compound	space group	case	functional	work function [eV]
Nb4Fe5Ni2Si	C2/m	(201) surface	r²SCAN	4.05
L12 Pt3Sn	Pm-3m	(211) surface	GGA-PBEsol	5.03
CoGeSb	P2_1/c, #14	(10-1) surface	r²SCAN	4.66
HfRuTe4	Pnma, #62	(001) surface	r²SCAN+rVV10	4.84